According to r2SCAN+D3(BJ), TaMoSSe3 [P3m1] has a lattice constant a of 3.344 Å and a lattice constant c of 25.58 Å. At the r2SCAN+D3(BJ)-ATM level, a neutral Br monovacancy (V_Br) (3-fold site) in Br6 Po1 Rb2 [I4/m] (supercell size: 36 atoms) shows a net spin moment of the cell of 1 μB and a largest spin moment on one atom of 0.375 μB. According to DFT (PBEsol), Cl5 Cs4 Tl1 [I4] has a shear modulus (Hill average) of 6.48 GPa, a Young's modulus (Hill average) of 16.95 GPa, an elastic constant C11 of 31.26 GPa, an elastic constant C12 of 9.22 GPa and an elastic constant C13 of 5.39 GPa. At the DFT (PBEsol) level, In on the Al site (In_Al) (next to 4 Al and 8 Ta) in Al3 Ta5 [Cmmm] (substituted fraction x = 1/12) shows a density of states within about 0.4 eV of the Fermi level of 0.599 states/eV per atom. At the DFT (PBEsol) level, the Co1 Ga2 Ti1 (001) surface [Cmcm] (film thickness 6.2 Å) shows a work function of 4.24 eV. According to MS0, the (11-20) surface of GaAl5 [P-6m2] (7.1 Å film) has a work function of 4.17 eV. According to DFT-LDA, Mg substituting for Nb in Nb3Te4 [P63/m] (1 in 18) (remark: doubtful: it includes the strain energy of another functional's geometry) has a substitution energy of 0.48 eV. According to optPBE-vdW, the (110) surface of Ag2CdSiS2Se2 [Fmm2] (14.1 Å film) has a theoretical smallest direct gap of 0.688 eV. At the DFT (PBEsol) level, N1 Sc2 Zn1 [Cmcm] shows an energy of formation of -1.21 eV/atom. At the HSE12s level, Mg3 Rh2 Zn4 [C2/m] shows a theoretical band gap of 0.00 eV. At the r2SCAN meta-GGA level, Ag1 Al3 Ca3 Mg2 Tl6 [F222] shows a volume of 25.2 Å³/atom. At the DFT (PBEsol) level, a neutral Al-on-Ru antisite (Al_Ru) in Al3 Ni2 Ru1 [P3̄m1] (supercell size: 36 atoms) shows a density of states within about 0.4 eV of the Fermi level of 0.465 states/eV per atom.